{"formula": "Zn impurity at the fcc Rh Σ9 (114)[11̄0] symmetric tilt GB", "case": "substitutional solute on the Rh site, 3.26 atoms nm⁻²", "xc": "PBEsol + Landauer transport", "remark": "the same calculation in r2SCAN missed its lab check on pure metals' clean boundaries; may not be converged", "segregation-induced change in GB specific resistance [fΩ m²]": 0.181, "specific resistance [fΩ m²]": 0.600, "1 − T̄ (T̄ = mean electron transmission probability) [%]": 58.6, "ballistic Landauer conductance per unit area [×10¹⁵ S/m²]": 0.9760}
{"formula": "P substituting for Ru at the Σ5 (210)[001] symmetric tilt grain boundary in CsCl-type RuAl", "case": "2.51 solute atoms per nm²", "xc": "LAK + Landauer transport", "remark": "the same calculation in r2SCAN missed its lab check on pure metals' clean boundaries; the solute changed the boundary's structure; may not be converged", "segregation-induced change in GB specific resistance [fΩ m²]": 0.9, "specific resistance [fΩ m²]": 2.84, "1 − T̄ (T̄ = mean electron transmission probability) [%]": 79.1, "ballistic Landauer conductance per unit area [×10¹⁵ S/m²]": 0.2780}
{"formula": "(111)-twinned MnP-type NiSi with Si replaced by P at the twin boundary", "case": "solute concentration per unit boundary area: 2.63 nm⁻²", "xc": "PBEsol + Landauer transport", "remark": "the same calculation in r2SCAN missed its lab check on pure metals' clean boundaries; may not be converged", "segregation-induced change in GB specific resistance [fΩ m²]": 0.040, "specific resistance [fΩ m²]": 1.51, "1 − T̄ (T̄ = mean electron transmission probability) [%]": 48.3, "ballistic Landauer conductance per unit area [×10¹⁵ S/m²]": 0.3208}
{"formula": "C-doped Σ13 (510)[001] symmetric tilt grain boundary of bcc W", "case": "interstitial solute, 1.3×10¹⁴ atoms/cm²", "xc": "PBEsol + Landauer transport", "remark": "the same calculation in r2SCAN missed its lab check on pure metals' clean boundaries; may not be converged", "segregation-induced change in GB specific resistance [fΩ m²]": 0.020, "specific resistance [fΩ m²]": 0.774, "1 − T̄ (T̄ = mean electron transmission probability) [%]": 42.7, "ballistic Landauer conductance per unit area [×10¹⁵ S/m²]": 0.5511}
{"formula": "Mn at the Σ5 (001) twist grain boundary in fcc Cu", "case": "substituting for Cu, 3.13 solute atoms per nm²", "xc": "PBEsol + Landauer transport", "remark": "the same calculation in r2SCAN missed its lab check on pure metals' clean boundaries; what a magnetic solute adds depends strongly on the functional; may not be converged", "segregation-induced change in GB specific resistance [fΩ m²]": 0.111, "specific resistance [fΩ m²]": 0.271, "1 − T̄ (T̄ = mean electron transmission probability) [%]": 23.1, "ballistic Landauer conductance per unit area [×10¹⁵ S/m²]": 0.8536}
{"formula": "chlorine at a Σ5 (001) twist grain boundary in face-centered cubic iridium", "case": "substitutional solute on the Ir site, 1.35 atoms nm⁻²", "xc": "LAK + Landauer transport", "remark": "the same calculation in r2SCAN missed its lab check on pure metals' clean boundaries; may not be converged", "segregation-induced change in GB specific resistance [fΩ m²]": 0.070, "specific resistance [fΩ m²]": 0.693, "1 − T̄ (T̄ = mean electron transmission probability) [%]": 58.0, "ballistic Landauer conductance per unit area [×10¹⁵ S/m²]": 0.8367}
{"formula": "Al_Si at the Σ3 (112)[11̄0] STGB in fluorite-type CoSi₂", "case": "solute concentration per unit boundary area: 0.96 nm⁻²", "xc": "LAK + Landauer transport", "remark": "the same calculation in r2SCAN missed its lab check on pure metals' clean boundaries; may not be converged", "segregation-induced change in GB specific resistance [fΩ m²]": 0.080, "specific resistance [fΩ m²]": 1.89, "1 − T̄ (T̄ = mean electron transmission probability) [%]": 60.3, "ballistic Landauer conductance per unit area [×10¹⁵ S/m²]": 0.3197}
{"formula": "H at the Σ5 (210)[001] symmetric tilt grain boundary of Al (fcc)", "case": "interstitial solute, 2.8×10¹⁴ atoms/cm²", "xc": "r²SCAN + Landauer transport", "remark": "this method missed its lab check on pure metals' clean boundaries; may not be converged", "segregation-induced change in GB specific resistance [fΩ m²]": 0.048, "specific resistance [fΩ m²]": 0.485, "1 − T̄ (T̄ = mean electron transmission probability) [%]": 40.7, "ballistic Landauer conductance per unit area [×10¹⁵ S/m²]": 0.8382}
{"formula": "Ag_Ni substitution at the Σ3 (111)[11̄0] STGB in CsCl-type NiAl", "case": "solute concentration per unit boundary area: 1.76 nm⁻²", "xc": "PBEsol + Landauer transport", "remark": "the same calculation in r2SCAN missed its lab check on pure metals' clean boundaries; may not be converged", "segregation-induced change in GB specific resistance [fΩ m²]": 0.055, "specific resistance [fΩ m²]": 0.734, "1 − T̄ (T̄ = mean electron transmission probability) [%]": 44.3, "ballistic Landauer conductance per unit area [×10¹⁵ S/m²]": 0.6037}
{"formula": "Ni substituting for Cu at the Σ5 (310)[001] symmetric tilt grain boundary in θ-CuAl2", "case": "solute concentration per unit boundary area: 1.1 nm⁻²", "xc": "PBEsol + Landauer transport", "remark": "the same calculation in r2SCAN missed its lab check on pure metals' clean boundaries; may include another fault beside the boundary; may not be converged", "segregation-induced change in GB specific resistance [fΩ m²]": 0.010, "specific resistance [fΩ m²]": 0.457, "1 − T̄ (T̄ = mean electron transmission probability) [%]": 30.4, "ballistic Landauer conductance per unit area [×10¹⁵ S/m²]": 0.6656}
{"formula": "W replacing Al at the Σ = 3 (112)[11̄0] symmetrical tilt grain boundary in Cu3Au-type Al₃Sc", "case": "solute concentration per unit boundary area: 1.22 nm⁻²", "xc": "LAK + Landauer transport", "remark": "the same calculation in r2SCAN missed its lab check on pure metals' clean boundaries; may not be converged", "segregation-induced change in GB specific resistance [fΩ m²]": 0.030, "specific resistance [fΩ m²]": 1.81, "1 − T̄ (T̄ = mean electron transmission probability) [%]": 50.3, "ballistic Landauer conductance per unit area [×10¹⁵ S/m²]": 0.2786}
{"formula": "S at the Σ11 (113)[1-10] symmetric tilt grain boundary in bcc Mo", "case": "interstitial, 3.04 solute atoms per nm²", "xc": "r²SCAN + Landauer transport", "remark": "this method missed its lab check on pure metals' clean boundaries; the solute changed the boundary's structure; may not be converged", "segregation-induced change in GB specific resistance [fΩ m²]": 0.321, "specific resistance [fΩ m²]": 1.18, "1 − T̄ (T̄ = mean electron transmission probability) [%]": 59.0, "ballistic Landauer conductance per unit area [×10¹⁵ S/m²]": 0.5004}
{"formula": "Sn at the (112̄2)[11̄00] symmetric tilt grain boundary in hcp Ru", "case": "substitutional solute on the Ru site, 1.06 atoms nm⁻²", "xc": "LAK + Landauer transport", "remark": "the same calculation in r2SCAN missed its lab check on pure metals' clean boundaries; may not be converged", "segregation-induced change in GB specific resistance [fΩ m²]": 0.108, "specific resistance [fΩ m²]": 0.502, "1 − T̄ (T̄ = mean electron transmission probability) [%]": 45.8, "ballistic Landauer conductance per unit area [×10¹⁵ S/m²]": 0.9132}